Computed values

HSE06 on r²SCAN geometries run on amorphous InGaZnO4 of low density (5.24 g/cm³), Ga atom (neighbours O at 1.80, 1.86 and 1.88 Å; H at 1.64 Å; nearest metal Zn at 2.98 Å; 1.64 Å from the defect) at an O vacancy holding two H (charge 0; as two H on metals; the missing O was bonded to 2 Ga and 1 Zn; nearest metals Ga at 1.7 Å, Ga at 1.9 Å, Zn at 3.4 Å, In at 3.9 Å and Ga at 4.1 Å) (remark: such values missed their lab check; a learned potential made the glass) finished: quadrupole coupling C_Q of ⁷¹Ga = 14.2 MHz, field-gradient asymmetry η = 0.88